1. amorphous Si₄N₂O₅, Si-site Fe, average over sites: HSE06 hybrid DFT (remark: this method missed its lab check in oxides; a learned potential made the glass; HSE06 spreads holes too much in silica; often inside a band) vertical charge transition level above the VBM, charge -1 to -2 5.40 eV, E_CBM − ε_vert(-1→-2) 0.05 eV
2. amorphous ZrO2, Pd on Zr's site, mean over sites: HSE06 hybrid DFT (remark: this method missed its lab check; a learned potential made the glass; often inside a band) vertical charge transition level above the VBM, charge -2 to -3 5.17 eV, E_CBM − ε_vert(-2→-3) 0.04 eV